First-principles data

gallium arsenide, Cu at the Ga position complexed with Si at the Ga position, charge -1, Cs symmetry, local vibrational mode: the 3rd highest of 3 by r²SCAN => harmonic vibrational frequency shift on substituting ³⁰Si for the defect's ²⁸Si -9.9 cm-1
gallium nitride, B at the Ga position complexed with a N self-interstitial, charge -1, Cs symmetry, local vibrational mode: the 9th highest of 10, in a phonon gap by r²SCAN (remark: its lab check passed, but had no case like this) => ¹¹B→¹⁰B isotope shift of the harmonic frequency for the defect's B atom 1.4 cm-1, change in harmonic vibrational frequency on ¹⁵N labelling of the ¹⁴N atom of the defect -0.6 cm-1, harmonic ¹⁴N → ¹⁵N isotope shift for an N atom 1.65 Å from the defect B atom -6.1 cm-1
3C-SiC (F-43m), Al on Si's site next to interstitial H, 3C polytype, charge 0, Cs symmetry, local vibrational mode: the 2nd highest of 3, a bend or wag of H across its bond to C by r²SCAN => Δω<sub>harm</sub> (H→D at the defect) -392.1 cm-1, H/D wavenumber ratio in the harmonic approximation on deuteration of the defect 1.361, ¹²C→¹³C isotope shift of the harmonic frequency for one C atom 1.10 Å from the defect's H -2.0 cm-1
zinc-blende GaP (F-43m), Si on Ga's site next to Zn on Ga's site, charge 0, Cs symmetry, local vibrational mode: the 3rd highest of 3 by r²SCAN => harmonic vibrational frequency shift on substituting ³⁰Si for the defect's ²⁸Si -8.1 cm-1
HfO2 (Pca21), interstitial H next to interstitial O, charge -3, C1 symmetry, local vibrational mode: the 4th highest of 4, mostly of atoms other than the defect's H and O by r²SCAN (remark: its lab check passed, but had no case like this; may lie within the host's longitudinal optical band) => harmonic ¹⁶O → ¹⁸O isotope shift for the defect O atom -2.5 cm-1
hexagonal La2O3 (P-3m1), Al on La's site next to interstitial H, charge -1, Cs symmetry, local vibrational mode: the highest of 7 by r²SCAN => Δω<sub>harm</sub> (H→D at the defect) -294.8 cm-1, H/D wavenumber ratio in the harmonic approximation on deuteration of the defect 1.386